DFT results

CoPd<sub>3</sub>Ni<sub>2</sub> (space group C2/m) by EAM (force field) → Hill-averaged shear modulus G<sub>H</sub> 53.70 GPa, Hill-averaged Young's modulus 145.5 GPa, polycrystalline Poisson's ratio ν (Hill average) 0.355, longitudinal wave speed c<sub>L</sub> in a polycrystal 4.793 km s⁻¹, v<sub>t</sub> (polycrystal) 2.274 km s⁻¹, Debye temperature (elastic) 322.2 K
alpha-Ti (space group P6<sub>3</sub>/mmc), neutral oxygen at an interstitial site (O<sub>i</sub>), periodic cell with 36 atoms by LDA → D(E) averaged from about 0.4 eV below to about 0.4 eV above E<sub>F</sub> 1.304 states/eV per atom
Pt<sub>3</sub>S<sub>2</sub>Se<sub>4</sub> (space group P-3m1), rhodium substitutional on platinum (Rh<sub>Pt</sub>) (next to 6 Se), 1 of 12 replaced by PET-MAD-S 1.6 (machine-learned potential) (remark: doubtful: it includes the strain energy of another functional's geometry) → substitution energy -0.26 eV
B<sub>6</sub>PN<sub>5</sub>, atomically thin sheet by PBEsol → VBM depth below vacuum 5.34 eV